compound	space group	system	functional	remark	result
PtTiTe4	#10	at 1.5 GPa	LDA (VWN)	-	density of electronic states g(E) within roughly 0.2 eV on either side of the Fermi level 0.651 states/eV per atom
LuMg5	#123	-	vdW-DF-cx	-	density of electronic states g(E) within roughly 0.2 eV on either side of the Fermi level 0.484 states/eV per atom
CaFeIrGe2	I-4m2	-	hybrid DFT (HSE06)	-	density of electronic states g(E) within roughly 0.2 eV on either side of the Fermi level 0.328 states/eV per atom; spin polarization near the Fermi level 20.84 %; largest local magnetic moment (spin contribution) 2.608 μB
UCs2I6	#225	-	DFT (PBEsol)	doubtful	density of electronic states g(E) within roughly 0.2 eV on either side of the Fermi level 1.306 states/eV per atom; spin polarization near the Fermi level 100 %